Computed values

Within DFT-r2SCAN, Sc₂Ir₃Al (No. 194) is found to have an interband part of Im ε(ω) at a photon energy of 0.5 eV of 80, an interband part of Im ε(ω) at a photon energy of 0.75 eV of 55, an interband part of Im ε(ω) at a photon energy of 1 eV of 46, an interband part of Im ε(ω) at a photon energy of 1.25 eV of 41, an interband part of Im ε(ω) at a photon energy of 1.5 eV of 31 and an interband part of Im ε(ω) at a photon energy of 2 eV of 18.
Within DFT-r2SCAN, Ta₄Nb₂C₅ (No. 12) is found to have an interband part of Im ε(ω) at a photon energy of 0.5 eV of 77, an interband part of Im ε(ω) at a photon energy of 0.75 eV of 49, an interband part of Im ε(ω) at a photon energy of 1 eV of 38, an interband part of Im ε(ω) at a photon energy of 1.25 eV of 38, an interband part of Im ε(ω) at a photon energy of 1.5 eV of 35 and an interband part of Im ε(ω) at a photon energy of 2 eV of 26.